DFT results

compound & system & method & remark & result \\
\hline
bare Ru(0001) & reaction Ru(EtCp)2 → C14H17Ru* + H* (by C-H scission; Ru(EtCp)2 = bis(ethylcyclopentadienyl)ruthenium) at a full inhibitor layer of acetylacetone (enol) (bound by Hacac → C5H7O2* + ½ H2; 2.5 per nm²), less one molecule per cell,, 1.57 nm² cell, gas at 10 Pa & transition-state theory on rev-vdW-DF2//r2SCAN+rVV10 & not checked against measurements; assumes that the H is carried off; with estimated vibrations & log10 of the net rate per site in s⁻¹, ignoring competing reactions (150 °C) 2.9; log10 of the net rate per site in s⁻¹, ignoring competing reactions (250 °C) 2.0; log10 of the net rate per site in s⁻¹, ignoring competing reactions (350 °C) 1.5 \\
α-cristobalite SiO$_2$(101) slab terminated with chlorine at 4.9 atoms/nm² & reaction aniline → NHPh* + H* (by N-H scission, opening one of the surface's Si-O bonds), 1.63 nm² supercell, gas pressure 10 Pa & transition-state theory on r2SCAN+rVV10 & this method missed its lab check on sticking probabilities; the product can fall back, so it assumes a further step that takes 1 s; with estimated vibrations & log10 of the net rate per site in s⁻¹, ignoring competing reactions (150 °C) -23.3; log10 of the net rate per site in s⁻¹, ignoring competing reactions (250 °C) -21.6; log10 of the net rate per site in s⁻¹, ignoring competing reactions (350 °C) -20.4; log10 of the net rate per site in s⁻¹, ignoring competing reactions (450 °C) -19.6 \\